Crystal; Symmetry; System; Method; Result
Fe4RhSi; P4/mmm, No. 123; -; r2SCAN+DMFT at 600 K with a fixed double counting; "resistivity's change with a tenth of the assumed scattering rate 10 %; paramagnet's power factor at 600 K by DMFT 0.5 μW/(cm K²); paramagnet's electronic thermal conductivity at 600 K by DMFT 13.1 W/(m K)"
Sc5ZrCo4; P4/mmm; double counting: fixed, bands: r2scan, kelvin: 600; r2SCAN+DMFT at 600 K with a fixed double counting; resistivity's change with a tenth of the assumed scattering rate 53 %